Compound, Symmetry, Case, measured, Theory, Remark, Result
Rb2Fe3Ge5O14, "P-1, No. 2", -, -, PBE+U, -, highest spin magnetic moment among all atomic sites 3.740 Bohr magnetons
Mn2SO4F2, "C2/c, No. 15", -, -, r2SCAN, -, highest spin magnetic moment among all atomic sites 4.630 Bohr magnetons
ilmenite-type MnSnO3, R-3, "+3% biaxial strain in the (0001) plane, other dimensions held", -, PBEsol, -, highest spin magnetic moment among all atomic sites 4.075 Bohr magnetons; E_strained − E_unstrained 25.86 meV per atom; average of the two in-plane principal stresses (tension taken as positive) 10.84 GPa
Be15Zr6Co8, "Fm-3m, No. 225", -, -, PBE, -, highest spin magnetic moment among all atomic sites 0.000 Bohr magnetons
Fe2Co4InGe, "R-3m, No. 166", -, -, r2SCAN, -, highest spin magnetic moment among all atomic sites 3.039 Bohr magnetons
LiCrS2, "P-3m1, No. 164", -, "ordered moment = 2.26 μB (for Cr, powder neutron diffraction)", HSEsol, not the ground state, highest spin magnetic moment among all atomic sites 3.063 Bohr magnetons
CeH3O3, "P63/m, No. 176", -, -, LDA, -, highest spin magnetic moment among all atomic sites 1.036 Bohr magnetons
Ba6MnCo3O12, "C2, No. 5", -, -, r2SCAN, -, highest spin magnetic moment among all atomic sites 3.230 Bohr magnetons
FeGaO2Cl2, -, 2D sheet, -, HSE06, -, highest spin magnetic moment among all atomic sites 4.120 Bohr magnetons
Y8CrIn3, "P63mc, No. 186", -, -, PBE, -, highest spin magnetic moment among all atomic sites 3.140 Bohr magnetons
Cr2GeO4F2, "Pnma, No. 62", constrained to the V2GeO4F2 lattice, -, r2SCAN+rVV10, -, highest spin magnetic moment among all atomic sites 2.394 Bohr magnetons
CrAlF5, "Immm, No. 71", -, -, PBEsol, -, highest spin magnetic moment among all atomic sites 3.035 Bohr magnetons
Ca4Cr3O10, "I4/mmm, No. 139", -, -, r2SCAN, -, highest spin magnetic moment among all atomic sites 2.140 Bohr magnetons
SnGeRhVTe6, -, 2D sheet, -, optB86b-vdW, -, highest spin magnetic moment among all atomic sites 1.904 Bohr magnetons
CaNiSi2O6, "C2/c, No. 15", -, -, WC, -, highest spin magnetic moment among all atomic sites 1.603 Bohr magnetons
CsMgMnF6, "Imma, No. 74", -, -, r2SCAN, -, highest spin magnetic moment among all atomic sites 3.730 Bohr magnetons
Na6Li2CrO6, R-3, -, -, PBE+U, -, highest spin magnetic moment among all atomic sites 2.210 Bohr magnetons
BaCo2AsPO8, R3, -2% biaxial strain in the (0001) plane, -, PBE, -, highest spin magnetic moment among all atomic sites 2.579 Bohr magnetons; E_strained − E_unstrained 5.648 meV per atom; average of the two in-plane principal stresses (tension taken as positive) -3.425 GPa
Mn2BiBr, "P3m1, No. 156", -, -, r2SCAN, -, highest spin magnetic moment among all atomic sites 4.329 Bohr magnetons
NiO8Cl2, -, 2D sheet, -, HSEsol, -, highest spin magnetic moment among all atomic sites 1.747 Bohr magnetons
V4Ni4GaSi3, "P-43m, No. 215", constrained to the V4Ni4SnSi3 lattice, -, PBE, -, highest spin magnetic moment among all atomic sites 0.887 Bohr magnetons
ordered MnS0.5Se0.5, "C222, No. 21", +3.38% [001]/[100] shear strain, -, PBE, "doubtful: differences from other cells or methods may come from unequal k-meshes, smearings or other settings", highest spin magnetic moment among all atomic sites 3.893 Bohr magnetons
KFeHf2O6, "Amm2, No. 38", -, -, PBE, -, highest spin magnetic moment among all atomic sites 3.895 Bohr magnetons
α-molybdenum trichloride, -, ε_biax = -2.4% in the (001) plane, -, rVV10, -, highest spin magnetic moment among all atomic sites 1.190 Bohr magnetons; E_strained − E_unstrained 7.875 meV per atom; average of the two in-plane principal stresses (tension taken as positive) -2.418 GPa